Calculated properties

1. dimerized Si(100) (2×1) with a single H chemisorbed on every dimer atom, one impact of a neutral 50 eV Ar atom, at 55° polar incidence onto a 0 K slab, trajectory passing 1.74 Å from H 1.4 Å over the top and 0.54 Å from H 1.4 Å over the top, depths measured from the host's highest atom, positive downward, negative above: r2SCAN molecular dynamics (remark: one trajectory, not a mean) projectile depth after 0.8 fs -4.20 Å, projectile depth after 5 fs -3.82 Å, projectile depth after 9.2 fs -3.45 Å, projectile depth after 13.4 fs -3.08 Å, projectile depth after 17.6 fs -2.72 Å, projectile depth after 21.9 fs -2.37 Å
2. reconstructed β-Si3N4(0001) without any termination, one impact of a neutral 25 eV C atom, 0° off-normal, 0 K slab, initial line of flight 1.78 Å from N (z = 0.8 Å) and 0.46 Å from Si (z = 1.9 Å), depth z positive into the slab from the outermost host atom: r2SCAN molecular dynamics (remark: one trajectory, not a mean) projectile depth after 20.5 fs 0.68 Å, projectile depth after 26.3 fs 0.37 Å, projectile depth after 74.5 fs -1.11 Å, projectile depth after 171.4 fs -2.43 Å, projectile depth after 292.5 fs -0.96 Å, projectile depth after 450.8 fs -1.46 Å
3. pristine W(110), one impact of a neutral 50 eV Ar atom, approach at 55° from perpendicular, extrapolated incoming path passing two first-layer W atoms at 1.26 and 1.01 Å, target temperature 0 K, depth increasing inward from the highest host atom: r2SCAN molecular dynamics (remark: one trajectory, not a mean) projectile depth after 74.8 fs -4.27 Å
4. bare monoclinic HfO2(-111), one impact of a neutral 25 eV Xe atom, incident along the normal, on a line that passes 0.80 Å from O 1.2 Å below the top and 1.59 Å from Hf 1.2 Å below the top, slab at 0 K, depths below the host's highest atom, negative above it: r2SCAN molecular dynamics (remark: one trajectory, not a mean) projectile depth after 60.2 fs -0.09 Å, projectile depth after 80.1 fs 0.35 Å, projectile depth after 163.8 fs 0.03 Å, projectile depth after 220.8 fs -1.07 Å, projectile depth after 247.8 fs -1.68 Å, projectile depth after 301.6 fs -2.90 Å
5. free monolayer of h-BN, one impact of a neutral 50 eV Ar atom, incident at 75° from the normal, on a line that passes 1.94 Å from N at the top and 1.56 Å from B at the top, slab at 0 K, depths below the host's highest atom, negative above it: r2SCAN molecular dynamics (remark: one trajectory, not a mean) projectile depth after 0.8 fs -3.48 Å, projectile depth after 5 fs -3.31 Å, projectile depth after 9.2 fs -3.14 Å, projectile depth after 13.4 fs -2.98 Å, projectile depth after 17.6 fs -2.81 Å, projectile depth after 21.8 fs -2.65 Å